Crystal & Space group & Case & Method & Remark & Result \\
\hline
HfVO$_{4}$ & No. 115 & at 3 GPa & PBE & - & calculated band gap 0.00 eV \\
RbVRe$_{2}$O$_{8}$ & No. 164 & - & PBE+U & - & energy of formation -2.18 eV per atom \\
In$_{3}$Ge & No. 225 & - & PW91 & doubtful & density of states within about 0.2 eV of the Fermi level 0.380 states/eV per atom \\
MgCu2GeTe4 & I-4 & - & PET-MAD-S 1.6 (machine-learned potential) & - & energy of formation -0.34 eV per atom \\
MnRuCo2Pb2 & P-3m1 & - & LDA & doubtful: it includes the strain energy of another functional's geometry & energy of formation 0.52 eV per atom \\
Sb$_{2}$Se$_{2}$Te & No. 166 & - & GW (G0W0@PBE) & - & calculated band gap 0.31 eV \\
MnFe$_{2}$Co & No. 187 & - & r2SCAN & doubtful & volume 12.4 Å³ per atom \\
SbVC$_{2}$ & - & atomically thin sheet & HSE06 & - & calculated smallest direct gap 1.911 eV \\